With PBEsol (partly with r2SCAN force constants) + T-matrix and Boltzmann transport, we obtain for a substitutional Pd impurity at the C site in 3C-SiC [F-43m, cubic] (defect charge +2, concentration 1e20 cm⁻³, carrier-phonon scattering not included) (remark: the same calculation in r2SCAN missed its lab check on dopants that give free carriers; the defect's scattering is probably a little low; from a small supercell, whose images affect the defect strongly) an average defect scattering rate of 2 THz phonons from the force-constant difference alone of 0.28 ns⁻¹, an average defect scattering rate of 3 THz phonons from the force-constant difference alone of 2.7 ns⁻¹, an average defect scattering rate of 4 THz phonons from the force-constant difference alone of 240 ns⁻¹, an average defect scattering rate of 6 THz phonons from the force-constant difference alone of 37 ns⁻¹, an average defect scattering rate of 8 THz phonons from the force-constant difference alone of 110 ns⁻¹ and an average defect scattering rate of 12 THz phonons from the force-constant difference alone of 93 ns⁻¹.
With HSE06 (partly with r2SCAN force constants) + T-matrix and Boltzmann transport, we obtain for interstitial O in wurtzite GaN [P63mc] (charge +1, 1 unpaired electron, no free-carrier scattering, 1e20 defects/cm³) (remark: the same calculation in r2SCAN missed its lab check on dopants that give free carriers; the defect's scattering is probably a little low; leaves out scattering by the defect's spin or reorientation; from a small supercell, whose images affect the defect strongly) an average defect scattering rate of 1 THz phonons from the force-constant difference alone of 0.042 ns⁻¹, an average defect scattering rate of 1.5 THz phonons from the force-constant difference alone of 0.25 ns⁻¹, an average defect scattering rate of 2 THz phonons from the force-constant difference alone of 0.96 ns⁻¹, an average defect scattering rate of 3 THz phonons from the force-constant difference alone of 9.9 ns⁻¹, an average defect scattering rate of 4 THz phonons from the force-constant difference alone of 56 ns⁻¹ and an average defect scattering rate of 6 THz phonons from the force-constant difference alone of 40 ns⁻¹.
Calculations on a substitutional Mg impurity at the Si site in zinc-blende Ge0.5Si0.5 (modeled as ordered, q = -2 defects at 1E20/cm³, no phonon scattering by electrons or holes) with PBEsol (partly with r2SCAN force constants) + T-matrix and Boltzmann transport (remark: the same calculation in r2SCAN missed its lab check on dopants that give free carriers; the change in the bonds probably reaches beyond the atoms calculated; the real, disordered material conducts heat much less well) yield an average defect scattering rate of 0.5 THz phonons from the force-constant difference alone of 0.050 ns⁻¹, an average defect scattering rate of 1 THz phonons from the force-constant difference alone of 0.97 ns⁻¹, an average defect scattering rate of 1.5 THz phonons from the force-constant difference alone of 10 ns⁻¹, an average defect scattering rate of 2 THz phonons from the force-constant difference alone of 180 ns⁻¹, an average defect scattering rate of 3 THz phonons from the force-constant difference alone of 91 ns⁻¹ and an average defect scattering rate of 4 THz phonons from the force-constant difference alone of 73 ns⁻¹.
Calculations on Pb at a substitutional site in diamond cubic Si [Fd-3m, cubic] (charge q = 0, n_def = 1×10²⁰ cm⁻³) with r2SCAN + T-matrix and Boltzmann transport (remark: this method missed its lab check) yield an average defect scattering rate of 1 THz phonons from the force-constant difference alone of 0.011 ns⁻¹, an average defect scattering rate of 1.5 THz phonons from the force-constant difference alone of 0.058 ns⁻¹, an average defect scattering rate of 2 THz phonons from the force-constant difference alone of 0.22 ns⁻¹, an average defect scattering rate of 3 THz phonons from the force-constant difference alone of 3.6 ns⁻¹, an average defect scattering rate of 4 THz phonons from the force-constant difference alone of 60 ns⁻¹ and an average defect scattering rate of 6 THz phonons from the force-constant difference alone of 37 ns⁻¹.
With r2SCAN + T-matrix and Boltzmann transport, we obtain for a substitutional Au impurity at the Ga site in ZnInGaO4 [R3m, rhombohedral] (ordered host, 1×10²⁰ defects per cm³ in charge state 0) (remark: this method missed its lab check; the real, disordered material conducts heat much less well) an average defect scattering rate of 0.5 THz phonons from the force-constant difference alone of 0.017 ns⁻¹, an average defect scattering rate of 1 THz phonons from the force-constant difference alone of 0.25 ns⁻¹, an average defect scattering rate of 1.5 THz phonons from the force-constant difference alone of 1.4 ns⁻¹, an average defect scattering rate of 2 THz phonons from the force-constant difference alone of 9.2 ns⁻¹, an average defect scattering rate of 3 THz phonons from the force-constant difference alone of 56 ns⁻¹ and an average defect scattering rate of 4 THz phonons from the force-constant difference alone of 49 ns⁻¹.
With PBEsol (partly with r2SCAN force constants) + T-matrix and Boltzmann transport, we obtain for a substitutional Sr impurity at the Ga site in cubic GaAs (off-centre Sr configuration, q = -1, n_def = 1 × 10^20 cm^-3, phonon–electron scattering omitted) (remark: the same calculation in r2SCAN missed its lab check on dopants that give free carriers; the defect's scattering is probably a little low; from a small supercell, whose images affect the defect strongly; rough, as an atom is too loosely held to be harmonic) an average defect scattering rate of 0.5 THz phonons from the force-constant difference alone of 0.67 ns⁻¹, an average defect scattering rate of 1 THz phonons from the force-constant difference alone of 270 ns⁻¹, an average defect scattering rate of 1.5 THz phonons from the force-constant difference alone of 99 ns⁻¹, an average defect scattering rate of 2 THz phonons from the force-constant difference alone of 86 ns⁻¹, an average defect scattering rate of 3 THz phonons from the force-constant difference alone of 57 ns⁻¹ and an average defect scattering rate of 4 THz phonons from the force-constant difference alone of 53 ns⁻¹.
Calculations on Se on O's site in beta-Ga2O3 [C2/m] (threefold (two octahedral Ga neighbors) O site, neutral, 1e20 defects/cm³) with HSE06 (partly with r2SCAN force constants) + T-matrix and Boltzmann transport (remark: the same calculation in r2SCAN missed its lab check; the longest shear waves are probably too slow) yield an average defect scattering rate of 1 THz phonons from the force-constant difference alone of 0.19 ns⁻¹.
With HSE06 (partly with r2SCAN force constants) + T-matrix and Boltzmann transport, we obtain for Ti on Si's site in beta-Si3N4 [P63/m] (neutral, 1e20 defects/cm³) (remark: the same calculation in r2SCAN missed its lab check; this method makes the pure crystal's conductivity far too high) an average defect scattering rate of 2 THz phonons from the force-constant difference alone of 0.47 ns⁻¹, an average defect scattering rate of 3 THz phonons from the force-constant difference alone of 5.5 ns⁻¹, an average defect scattering rate of 4 THz phonons from the force-constant difference alone of 8.8 ns⁻¹, an average defect scattering rate of 6 THz phonons from the force-constant difference alone of 62 ns⁻¹, an average defect scattering rate of 8 THz phonons from the force-constant difference alone of 92 ns⁻¹ and an average defect scattering rate of 12 THz phonons from the force-constant difference alone of 73 ns⁻¹.
With PBEsol (partly with r2SCAN force constants) + T-matrix and Boltzmann transport, we obtain for a substitutional O impurity at the N site in cubic BN (defect charge +1, concentration 1e20 cm⁻³, carrier-phonon scattering not included) (remark: the same calculation in r2SCAN missed its lab check on dopants that give free carriers; the defect's scattering is probably a little low) an average defect scattering rate of 3 THz phonons from the force-constant difference alone of 0.014 ns⁻¹, an average defect scattering rate of 4 THz phonons from the force-constant difference alone of 0.046 ns⁻¹, an average defect scattering rate of 6 THz phonons from the force-constant difference alone of 0.26 ns⁻¹, an average defect scattering rate of 8 THz phonons from the force-constant difference alone of 0.93 ns⁻¹, an average defect scattering rate of 12 THz phonons from the force-constant difference alone of 6.9 ns⁻¹ and an average defect scattering rate of 16 THz phonons from the force-constant difference alone of 36 ns⁻¹.
Calculations on Cl at a substitutional site in C [Fd-3m, cubic] (defect charge +1, concentration 1e20 cm⁻³, carrier-phonon scattering not included) with PBEsol (partly with r2SCAN force constants) + T-matrix and Boltzmann transport (remark: the same calculation in r2SCAN missed its lab check on dopants that give free carriers; from a small supercell, whose images affect the defect strongly; the force constants are rough) yield an average defect scattering rate of 4 THz phonons from the force-constant difference alone of 2.2 ns⁻¹, an average defect scattering rate of 6 THz phonons from the force-constant difference alone of 15 ns⁻¹, an average defect scattering rate of 8 THz phonons from the force-constant difference alone of 80 ns⁻¹, an average defect scattering rate of 12 THz phonons from the force-constant difference alone of 310 ns⁻¹, an average defect scattering rate of 16 THz phonons from the force-constant difference alone of 160 ns⁻¹ and an average defect scattering rate of 24 THz phonons from the force-constant difference alone of 120 ns⁻¹.
Calculations on Pt on Al's site in α-Al2O3 [R-3c] (charge +1, no free-carrier scattering, 1e20 defects/cm³) with HSE06 (partly with r2SCAN force constants) + T-matrix and Boltzmann transport (remark: the same calculation in r2SCAN missed its lab check on dopants that give free carriers; the defect's scattering is probably a little low) yield an average defect scattering rate of 2 THz phonons from the force-constant difference alone of 0.30 ns⁻¹, an average defect scattering rate of 3 THz phonons from the force-constant difference alone of 1.6 ns⁻¹, an average defect scattering rate of 4 THz phonons from the force-constant difference alone of 5.1 ns⁻¹, an average defect scattering rate of 6 THz phonons from the force-constant difference alone of 23 ns⁻¹, an average defect scattering rate of 8 THz phonons from the force-constant difference alone of 40 ns⁻¹ and an average defect scattering rate of 12 THz phonons from the force-constant difference alone of 100 ns⁻¹.
With r2SCAN + T-matrix and Boltzmann transport, we obtain for a substitutional Ge impurity at the Be site in alpha-BeO (charge q = 0, n_def = 1×10²⁰ cm⁻³) (remark: this method missed its lab check) an average defect scattering rate of 3 THz phonons from the force-constant difference alone of 16 ns⁻¹, an average defect scattering rate of 4 THz phonons from the force-constant difference alone of 230 ns⁻¹, an average defect scattering rate of 6 THz phonons from the force-constant difference alone of 140 ns⁻¹, an average defect scattering rate of 8 THz phonons from the force-constant difference alone of 110 ns⁻¹, an average defect scattering rate of 12 THz phonons from the force-constant difference alone of 130 ns⁻¹ and an average defect scattering rate of 16 THz phonons from the force-constant difference alone of 150 ns⁻¹.
With HSE06 (partly with r2SCAN force constants) + T-matrix and Boltzmann transport, we obtain for a substitutional Sc impurity at the Zn site in wurtzite ZnO (defect charge +1, concentration 1e20 cm⁻³, carrier-phonon scattering not included) (remark: the same calculation in r2SCAN missed its lab check on dopants that give free carriers; the defect's scattering is probably a little low; the longest shear waves are probably too slow) an average defect scattering rate of 0.5 THz phonons from the force-constant difference alone of 0.034 ns⁻¹ and an average defect scattering rate of 1 THz phonons from the force-constant difference alone of 0.33 ns⁻¹.
With r2SCAN + T-matrix and Boltzmann transport, we obtain for a H interstitial in rutile SnO2 (defect charge +1, concentration 1e20 cm⁻³, carrier-phonon scattering not included) (remark: this method missed its lab check on dopants that give free carriers; the defect's scattering is probably a little low) an average defect scattering rate of 1.5 THz phonons from the force-constant difference alone of 0.27 ns⁻¹, an average defect scattering rate of 2 THz phonons from the force-constant difference alone of 1.0 ns⁻¹, an average defect scattering rate of 3 THz phonons from the force-constant difference alone of 12 ns⁻¹, an average defect scattering rate of 4 THz phonons from the force-constant difference alone of 22 ns⁻¹, an average defect scattering rate of 6 THz phonons from the force-constant difference alone of 30 ns⁻¹ and an average defect scattering rate of 8 THz phonons from the force-constant difference alone of 42 ns⁻¹.
With HSE06 (partly with r2SCAN force constants) + T-matrix and Boltzmann transport, we obtain for a Cu interstitial in diamond-cubic Ge [Fd-3m, cubic] (defect charge +1, concentration 1e20 cm⁻³, carrier-phonon scattering not included) (remark: the same calculation in r2SCAN missed its lab check on dopants that give free carriers; rough, as an atom is too loosely held to be harmonic; rough, as it relaxed to another structure than r2SCAN's; that move may be an artifact of one k-point) an average defect scattering rate of 0.5 THz phonons from the force-constant difference alone of 0.022 ns⁻¹, an average defect scattering rate of 1 THz phonons from the force-constant difference alone of 0.49 ns⁻¹, an average defect scattering rate of 1.5 THz phonons from the force-constant difference alone of 7.3 ns⁻¹, an average defect scattering rate of 2 THz phonons from the force-constant difference alone of 71 ns⁻¹, an average defect scattering rate of 3 THz phonons from the force-constant difference alone of 16 ns⁻¹ and an average defect scattering rate of 4 THz phonons from the force-constant difference alone of 25 ns⁻¹.
Calculations on a substitutional Nb impurity at the Mg site in MgO [Fm-3m, cubic] (defect conc. 1E20/cm³, zero charge, 3 unpaired e⁻) with HSE06 (partly with r2SCAN force constants) + T-matrix and Boltzmann transport (remark: the same calculation in r2SCAN missed its lab check; leaves out scattering by the defect's spin or reorientation) yield an average defect scattering rate of 2 THz phonons from the force-constant difference alone of 0.26 ns⁻¹, an average defect scattering rate of 3 THz phonons from the force-constant difference alone of 1.2 ns⁻¹, an average defect scattering rate of 4 THz phonons from the force-constant difference alone of 3.6 ns⁻¹, an average defect scattering rate of 6 THz phonons from the force-constant difference alone of 15 ns⁻¹, an average defect scattering rate of 8 THz phonons from the force-constant difference alone of 38 ns⁻¹ and an average defect scattering rate of 12 THz phonons from the force-constant difference alone of 130 ns⁻¹.
With PBEsol (partly with r2SCAN force constants) + T-matrix and Boltzmann transport, we obtain for a substitutional Hf impurity at the Al site in wurtzite AlN (defect charge +1, concentration 1e20 cm⁻³, carrier-phonon scattering not included) (remark: the same calculation in r2SCAN missed its lab check on dopants that give free carriers; the defect's scattering is probably a little low) an average defect scattering rate of 2 THz phonons from the force-constant difference alone of 0.51 ns⁻¹, an average defect scattering rate of 3 THz phonons from the force-constant difference alone of 3.0 ns⁻¹, an average defect scattering rate of 4 THz phonons from the force-constant difference alone of 12 ns⁻¹, an average defect scattering rate of 6 THz phonons from the force-constant difference alone of 76 ns⁻¹, an average defect scattering rate of 8 THz phonons from the force-constant difference alone of 43 ns⁻¹ and an average defect scattering rate of 12 THz phonons from the force-constant difference alone of 22 ns⁻¹.
Calculations on a substitutional Sb impurity at the P site in zinc-blende GaP [F-43m, cubic] (charge q = 0, n_def = 1×10²⁰ cm⁻³) with HSE06 (partly with r2SCAN force constants) + T-matrix and Boltzmann transport (remark: the same calculation in r2SCAN missed its lab check) yield an average defect scattering rate of 0.5 THz phonons from the force-constant difference alone of 0.00092 ns⁻¹, an average defect scattering rate of 1 THz phonons from the force-constant difference alone of 0.018 ns⁻¹, an average defect scattering rate of 1.5 THz phonons from the force-constant difference alone of 0.13 ns⁻¹, an average defect scattering rate of 2 THz phonons from the force-constant difference alone of 0.81 ns⁻¹ and an average defect scattering rate of 3 THz phonons from the force-constant difference alone of 21 ns⁻¹.
Calculations on a N interstitial in zinc-blende BP [F-43m, cubic] (defect charge +1, concentration 1e20 cm⁻³, carrier-phonon scattering not included) with PBEsol (partly with r2SCAN force constants) + T-matrix and Boltzmann transport (remark: the same calculation in r2SCAN missed its lab check on dopants that give free carriers; from a small supercell, whose images affect the defect strongly) yield an average defect scattering rate of 1.5 THz phonons from the force-constant difference alone of 0.19 ns⁻¹, an average defect scattering rate of 2 THz phonons from the force-constant difference alone of 0.68 ns⁻¹, an average defect scattering rate of 3 THz phonons from the force-constant difference alone of 4.7 ns⁻¹, an average defect scattering rate of 4 THz phonons from the force-constant difference alone of 26 ns⁻¹, an average defect scattering rate of 6 THz phonons from the force-constant difference alone of 140 ns⁻¹ and an average defect scattering rate of 8 THz phonons from the force-constant difference alone of 90 ns⁻¹.